First-principles data

Q: What does r2SCAN+rVV10 give for C2HAg2ClN2S2 [P21/c, monoclinic]?
A: The average Bader volume per Ag atom is 21.3 Å³, the average Bader volume per C atom is 9.3 Å³, the average Bader volume per N atom is 11.9 Å³, the average Bader volume per H atom is 5.2 Å³, the average Bader volume per S atom is 22.5 Å³ and the average Bader volume per Cl atom is 28.7 Å³.

Task: estimate the r2SCAN meta-GGA result for dithulium trisulfide [Ia-3, cubic].
Answer: ΔHf -2.41 eV/atom